Simulation summary

A neutral Te vacancy (next to 3 Ta) in HfTaS2Te2 (space group P3m1) (24-atom cell, from the pure elements) was studied in rev-vdW-DF2 (remark: doubtful: it includes the strain energy of another functional's geometry), where its E$_f$ equals 1.96 eV.
Within r²SCAN+D3(BJ), a neutral Hf vacancy (site 1 of 2) in CuInHf2O6 (space group R3) (40-atom cell, from the pure elements) (remark: doubtful) is found to have an E$_f$ of 9.48 eV.
Within HSE06, a neutral Ti vacancy (site 1 of 2) in Ti$_2$ZrHf$_3$N$_6$ (space group No. 1) (pure-element reservoirs, 36-atom supercell) (remark: doubtful: it includes the strain energy of another functional's geometry) is found to have an E$_f$ of 2.20 eV.
Neutral Cu in an interstitial position in TiMg$_2$SiN$_4$ (space group No. 31) (pure-element reservoirs, 32-atom supercell) was studied in PBEsol, where its E$_f$ equals 4.31 eV.
A neutral Y-on-Zn antisite (site 4 of 4) in YSc3Zn8 (space group P3m1) (36-atom cell, from the pure elements) was studied in BEEF-vdW (remark: doubtful: it includes the strain energy of another functional's geometry), where its E$_f$ equals 1.67 eV.
A neutral Pd vacancy in Pd$_6$AgYO$_8$ (space group No. 200) (pure-element reservoirs, 32-atom supercell) was studied in r²SCAN+rVV10, where its E$_f$ equals 1.66 eV.
Within HSE06, a neutral Cu vacancy in ordered TiPtCuIn$_{0.5}$Al$_{0.5}$ (space group No. 115) (pure-element reservoirs, 32-atom supercell) (remark: doubtful: it includes the strain energy of another functional's geometry) is found to have an E$_f$ of 0.28 eV.
Within AM05, a neutral Sc vacancy (site 2 of 2) in ordered Sc$_{0.625}$In$_{0.375}$N (space group No. 47) (pure-element reservoirs, 32-atom supercell) (remark: doubtful: it includes the strain energy of another functional's geometry) is found to have an E$_f$ of 9.09 eV.
Neutral antisite Sn on the Ge sublattice in ordered Sn$_{0.4375}$Ge$_{0.125}$Si$_{0.4375}$ (space group No. 3) (pure-element reservoirs, 32-atom supercell) was studied in HSE06 (remark: doubtful: it includes the strain energy of another functional's geometry), where its E$_f$ equals 0.04 eV.
Within r2SCAN, a neutral Ru vacancy (next to 2 Mo, 5 Ru, 2 Ta and 4 W) in Ru$_5$MoW$_2$Ta$_2$ (space group No. 10) (pure-element reservoirs, 30-atom supercell) is found to have an E$_f$ of 2.48 eV.
Within PBEsol, neutral H in an interstitial position in Ga$_2$ZnCu$_9$ (space group No. 123) (pure-element reservoirs, 48-atom supercell) is found to have an E$_f$ of 0.38 eV.
Within SevenNet-l3i5 (machine-learned potential), a neutral Mg vacancy in Mg2PbF6 (space group P-31m) (27-atom cell, from the pure elements) is found to have an E$_f$ of 9.82 eV.
Within r2SCAN, a neutral Co-on-Ni antisite in RhCo5Ni2 (space group Pmmn) (32-atom cell, from the pure elements) is found to have an E$_f$ of 0.15 eV.
Within HSE06, a neutral Sb vacancy (site 2 of 4) in ordered GaAs$_{0.125}$Sb$_{0.875}$ (space group No. 38) (pure-element reservoirs, 32-atom supercell) is found to have an E$_f$ of 3.23 eV.
A neutral Sc vacancy (next to 6 S) in Sc$_4$SbS$_3$ (space group No. 194) (pure-element reservoirs, 48-atom supercell) was studied in r2SCAN, where its E$_f$ equals 1.17 eV.
Within SevenNet-l3i5 (machine-learned potential), a neutral Co-on-Ir antisite in W6IrCo (space group Pm-3) (32-atom cell, from the pure elements) is found to have an E$_f$ of 0.84 eV.
Within HSE06, a neutral Te vacancy (6-fold site) in a sheet of ScTe$_3$ (scandium-rich, 32 atoms/cell) (remark: doubtful: it includes the strain energy of another functional's geometry) is found to have an E$_f$ of -0.88 eV.
A neutral S vacancy in MnCuIn$_2$S$_4$ (space group No. 121) (pure-element reservoirs, 32-atom supercell) was studied in LDA (remark: doubtful: it includes the strain energy of another functional's geometry), where its E$_f$ equals 2.04 eV.
Within r2SCAN, a neutral Ba vacancy (14-fold site) in Au$_4$Mg$_4$Ba$_3$ (space group No. 71) (pure-element reservoirs, 33-atom supercell) is found to have an E$_f$ of 2.75 eV.
Within PBEsol, a neutral Pb self-interstitial in Pb$_7$S$_3$Se$_4$ (space group No. 8) (pure-element reservoirs, 42-atom supercell) is found to have an E$_f$ of 2.74 eV.
A neutral Sn vacancy (site 2 of 3) in ordered Sn$_{0.25}$Si$_{0.75}$ (space group No. 156) (silicon-rich, 36 atoms/cell) was studied in PET-MAD-S 1.6 (machine-learned potential), where its E$_f$ equals 3.62 eV.
A neutral Se vacancy (next to 3 Cu and 1 In) in InCu$_2$Se$_2$S (space group No. 9) (pure-element reservoirs, 36-atom supercell) was studied in HSE06 (remark: doubtful: it includes the strain energy of another functional's geometry), where its E$_f$ equals 0.87 eV.
Within optB88-vdW, a neutral In vacancy in InZr$_3$N (space group No. 63) (pure-element reservoirs, 30-atom supercell) (remark: doubtful: it includes the strain energy of another functional's geometry) is found to have an E$_f$ of 2.52 eV.
A neutral Zn vacancy (14-fold site) in Zn$_3$Au$_2$Rh (space group No. 123) (pure-element reservoirs, 24-atom supercell) was studied in PBEsol, where its E$_f$ equals 0.87 eV.